Simulation summary

Crystal	System	Theory	Remark	Electronic energy of the singlet state with respect to the triplet state [eV]
gaseous MnO(OH)2⁺	triplet, cation of: dihydroxooxomanganese	ωB97M-V//ωB97X-D3(BJ)	the singlet is spin-contaminated, so the true gap is probably about twice this; a ground state's spin is unsure; spin-contaminated	0.38
gaseous RuO2Br⁺	triplet, cation of: bromodioxoruthenium	B2GP-PLYP-D3(BJ)//ωB97X-D3(BJ)	the singlet is spin-contaminated, so the true gap may differ much; a ground state's spin is unsure	1.14
gaseous Nb(NEt2)3	name: tris(diethylamido)niobium	PBE0-D3(BJ)//ωB97X-D3(BJ)	the singlet is spin-contaminated, so the true gap may differ much	0.32
gaseous ZrCp2	name: bis(cyclopentadienyl)zirconium	ωB97M-V//ωB97X-D3(BJ)	the singlet is spin-contaminated, so the true gap is probably about twice this	0.12
gaseous RhF4⁻	triplet, anion of: rhodium tetrafluoride	ωB97M-V//ωB97X-D3(BJ)	the singlet is spin-contaminated, so the true gap is probably about twice this	0.40
gaseous Si(NH3)	name: amminesilicon	B2GP-PLYP-D3(BJ)//ωB97X-D3(BJ)	the singlet is spin-contaminated, so the true gap is probably about twice this	0.27
gaseous IrFCl3⁻	triplet, anion of: trichlorofluoroiridium	ωB97M-V//ωB97X-D3(BJ)	the singlet is spin-contaminated, so the true gap is probably about twice this	0.31
gaseous PtOCl⁺	triplet, cation of: chlorooxoplatinum	B2GP-PLYP-D3(BJ)//ωB97X-D3(BJ)	the singlet is spin-contaminated, so the true gap is probably about twice this	0.43
gaseous WS	name: tungsten monosulfide	r2SCAN-D4//ωB97X-D3(BJ)	the singlet is spin-contaminated, so the true gap is probably about twice this; a ground state's spin is unsure	-0.03
gaseous Te(iPr)⁺	triplet, cation of: isopropyltellurium	r2SCAN-D4//ωB97X-D3(BJ)	the singlet is spin-contaminated, so the true gap is probably about twice this	0.34
gaseous TaCl2⁻	triplet, anion of: tantalum dichloride	B2GP-PLYP-D3(BJ)//ωB97X-D3(BJ)	the singlet is spin-contaminated, so the true gap is probably about twice this; a ground state's spin is unsure	0.21
gaseous ZrMe(OMe)	name: methoxo(methyl)zirconium	PBE0-D3(BJ)//ωB97X-D3(BJ)	the singlet is spin-contaminated, so the true gap may differ much; a ground state's spin is unsure	0.06
gaseous Ti(OEt)2	name: diethoxotitanium	PBE0-D3(BJ)//ωB97X-D3(BJ)	the singlet is spin-contaminated, so the true gap is probably about twice this	0.47
gaseous Pb(OH)⁻	triplet, anion of: hydroxolead	PBE0-D3(BJ)//ωB97X-D3(BJ)	the singlet is spin-contaminated, so the true gap is probably about twice this	0.21
gaseous Zn(NEt2)⁺	triplet, cation of: (diethylamido)zinc	B2GP-PLYP-D3(BJ)//ωB97X-D3(BJ)	the singlet is spin-contaminated, so the true gap is probably about twice this; the ion is at best metastable	0.12
gaseous TiEtCl2⁻	triplet, rearranged, anion of: dichloro(ethyl)titanium	ωB97M-V//ωB97X-D3(BJ)	the singlet is spin-contaminated, so the true gap is probably about twice this	0.23